First-principles data

Calculations on a single Co adatom on Au(111) with DFT (PBEsol) (remark: the same calculation in r2SCAN+rVV10 missed its lab check on barriers) yield a minimum activation energy for surface diffusion by hopping of 0.115 eV. With r2SCAN+rVV10, we obtain for a single Si adatom on Si(111), with one H on each top Si atom (remark: this method missed its lab check on barriers; it has partly or wholly broken a bond of the surface) a minimum activation energy for surface diffusion by hopping of 1.226 eV. Calculations on one Ru adatom on O/TiN(111) (θ_O = 1 ML, O on the sites of the next N layer) with r2SCAN+rVV10 (remark: this method missed its lab check on barriers; an idealized termination) yield a minimum activation energy for surface diffusion by hopping of 0.724 eV. With r2SCAN+rVV10, we obtain for a lone Ir ad-atom on W(211) (remark: this method missed its lab check on barriers; the program warned about an electronic state; the slab's magnetism may be an artefact) a minimum activation energy for surface diffusion by hopping of 0.712 eV, a hopping barrier in the direction with the second-lowest diffusion barrier of 1.525 eV and an adatom–surface atom exchange barrier, E_ex of 1.855 eV. Calculations on a single Cu adatom on Cu(111) under 3% of biaxial tension with RPBE (remark: not checked against measurements) yield a minimum activation energy for surface diffusion by hopping of 0.059 eV. Calculations on a lone Cu ad-atom on Ta(100) with DFT (PBEsol) (remark: the same calculation in r2SCAN+rVV10 missed its lab check on barriers) yield a minimum activation energy for surface diffusion by hopping of 0.752 eV. With RPBE, we obtain for a single Rh adatom on 1 ML pseudomorphic Rh/Ru(0001) (remark: not checked against measurements; the added element's arrangement is assumed) a minimum activation energy for surface diffusion by hopping of 0.152 eV. With DFT (PBEsol), we obtain for a single Rh adatom on Rh(111) with Ir in a quarter of its top layer (remark: not checked against measurements; the added element's arrangement is assumed) a minimum activation energy for surface diffusion by hopping of 0.431 eV. Calculations on a lone Ni ad-atom on Co(0001) with r2SCAN+rVV10 (remark: this method missed its lab check on barriers) yield a minimum activation energy for surface diffusion by hopping of 0.048 eV. Calculations on a lone Cl ad-atom on Ti(0001) with RPBE (remark: the same calculation in r2SCAN+rVV10 missed its lab check on barriers) yield a minimum activation energy for surface diffusion by hopping of 0.195 eV. With r2SCAN+rVV10, we obtain for a single copper adatom on Mo(110) whose surface layer is a quarter Si (remark: not checked against measurements; the added element's arrangement is assumed) a minimum activation energy for surface diffusion by hopping of 0.404 eV and an adatom–surface atom exchange barrier, E_ex of 0.799 eV. With RPBE, we obtain for a lone Mo ad-atom on Al(110) (remark: the same calculation in r2SCAN+rVV10 missed its lab check on barriers; the adatom is metastable, as it's lower once it enters or rearranges the surface) a minimum activation energy for surface diffusion by hopping of 0.306 eV, a hopping barrier in the direction with the second-lowest diffusion barrier of 1.792 eV and an adatom–surface atom exchange barrier, E_ex of 0.124 eV.